First-principles data

RbAs [Cmcm] by r²SCAN -> ρ 3.772 g/cm3, average nearest-neighbor distance 3.060 Å, unit-cell parameter a 5.369 Å, lattice parameter b 12.21 Å, length of lattice vector c 4.309 Å, average Rb-site bond length (15 nearest neighbors) 3.963 Å
Sc$_{3}$GeSe$_{2}$ [Immm], -1.5% uniaxial strain along [100] by TM -> cell volume per atom 20.2 A^3/atom
CsRbNa2S2 [P4mm] by PET-MAD-S 1.6 (machine-learned potential) -> Voigt–Reuss–Hill shear modulus 12.28 GPa, Hill-averaged Young's modulus 31.32 GPa, elastic tensor component C$_{11}$ 46.02 GPa, elastic tensor component C$_{12}$ 6.55 GPa, elastic tensor component C$_{13}$ 18.11 GPa, elastic tensor component C$_{33}$ 31.85 GPa
NaLiSrSiO$_{4}$ [I$\bar{4}$], -1% biaxial strain in the (001) plane by AM05 -> computed energy band gap 4.68 eV
β-SrCN$_{2}$ [R$\bar{3}$m], +3.6% shear strain between [11-20] and [0001] by HSE06+BSE -> E$_{B}$ of the lowest-lying direct exciton 1.326 eV, refractive index n at 589 nm with electron-hole interaction 1.927
LuCu$_{4}$In [F$\bar{4}$3m], +1.2% biaxial strain in the (001) plane by HSE -> D(E) averaged from about 0.2 eV below to about 0.2 eV above E$_{F}$ 0.092 states/eV per atom, strain energy 2.301 meV per atom, mean in-plane stress (negative in compression) 2.015 GPa
WNb2S2Se4 [P3m1] by rVV10 -> enthalpy of formation -0.70 eV per atom
CsSnTlCl$_{6}$ [P312] by PET-MAD-S 1.6+D3(BJ) (machine-learned potential) -> softest optical mode frequency at q = 0 (negative if unstable) -38.87 cm⁻¹
ZrInZn$_{2}$ [I$\bar{4}$m2] by HISS -> computed energy band gap 0.00 eV
Ti$_{5}$NbAl$_{2}$C$_{4}$ [P3m1] by r²SCAN+SOC -> computed energy band gap 0.00 eV
KGaTe$_{2}$ [I$\bar{4}$2d] by AM05 -> cell volume per atom 37.0 A^3/atom
Al$_{2}$B$_{3}$N$_{5}$ [I$\bar{4}$m2], -2% biaxial strain in the (100) plane by HSE -> computed minimum vertical band gap 4.360 eV, strain energy 15.56 meV per atom, mean in-plane stress (negative in compression) -16.85 GPa